MACE-MPA-0 (machine-learned potential) gives neutral Hf on the Zr site in HfTiZr<sub>2</sub>O<sub>8</sub> (space group I-42m, #121) (48-atom simulation cell, with respect to the elemental phases) a formation energy E<sub>f</sub> of -0.59 eV. PET-OMAD-S (machine-learned potential) gives a Sb dopant on a Zr site (site 1 of 2) in HfZr<sub>2</sub>S<sub>2</sub>Se<sub>2</sub>Te<sub>2</sub> (space group C2, #5) (1 out of 6) (remark: doubtful: it includes the strain energy of another functional's geometry) a substitution energy of 3.47 eV. WC predicts that the lithium aluminate (001) surface (space group P4<sub>1</sub>2<sub>1</sub>2, #92) (7.9 Å thick) has an ionization energy of 6.30 eV. HSE gives Ge<sub>3</sub>N<sub>2</sub>O<sub>3</sub> (space group Cmcm, #63) a calculated VBM–CBM gap of 3.24 eV.